{"formula": "Y2MgNi3Ge4", "sg": "P-4m2", "xc": "r2SCAN", "ratio of absorption cross-section to particle volume for a small sphere suspended in water at wavelengths of 400 to 700 nm [μm²/μm³]": 17, "ratio of absorption cross-section to particle volume for a small sphere suspended in water at wavelengths of 700 to 1350 nm [μm²/μm³]": 7.8}
{"formula": "Y2Au2Zn", "sg": "P4/mbm", "xc": "r2SCAN", "ratio of absorption cross-section to particle volume for a small sphere suspended in water at wavelengths of 400 to 700 nm [μm²/μm³]": 25, "ratio of absorption cross-section to particle volume for a small sphere suspended in water at wavelengths of 700 to 1350 nm [μm²/μm³]": 5.0}
{"formula": "ScHfAu4", "sg": "P4/mmm", "xc": "r2SCAN", "ratio of absorption cross-section to particle volume for a small sphere suspended in water at wavelengths of 400 to 700 nm [μm²/μm³]": 12, "ratio of absorption cross-section to particle volume for a small sphere suspended in water at wavelengths of 700 to 1350 nm [μm²/μm³]": 5.1}
{"formula": "Pt5TlP", "sg": "P4/mmm", "xc": "r2SCAN", "ratio of absorption cross-section to particle volume for a small sphere suspended in water at wavelengths of 400 to 700 nm [μm²/μm³]": 13, "ratio of absorption cross-section to particle volume for a small sphere suspended in water at wavelengths of 700 to 1350 nm [μm²/μm³]": 3.5}
{"formula": "ZnGa12Al6", "sg": "R-3", "xc": "r2SCAN", "ratio of absorption cross-section to particle volume for a small sphere suspended in water at wavelengths of 400 to 700 nm [μm²/μm³]": 3.1, "ratio of absorption cross-section to particle volume for a small sphere suspended in water at wavelengths of 700 to 1350 nm [μm²/μm³]": 0.80}
{"formula": "Y2NiRu", "sg": "Amm2", "xc": "r2SCAN", "ratio of absorption cross-section to particle volume for a small sphere suspended in water at wavelengths of 400 to 700 nm [μm²/μm³]": 14, "ratio of absorption cross-section to particle volume for a small sphere suspended in water at wavelengths of 700 to 1350 nm [μm²/μm³]": 4.4}
{"formula": "CaAg2In", "sg": "P6_3/mmc", "xc": "r2SCAN", "ratio of absorption cross-section to particle volume for a small sphere suspended in water at wavelengths of 400 to 700 nm [μm²/μm³]": 33, "ratio of absorption cross-section to particle volume for a small sphere suspended in water at wavelengths of 700 to 1350 nm [μm²/μm³]": 3.6}
{"formula": "Sc5IrAu4", "sg": "P4/mmm", "xc": "r2SCAN", "ratio of absorption cross-section to particle volume for a small sphere suspended in water at wavelengths of 400 to 700 nm [μm²/μm³]": 26, "ratio of absorption cross-section to particle volume for a small sphere suspended in water at wavelengths of 700 to 1350 nm [μm²/μm³]": 7.8}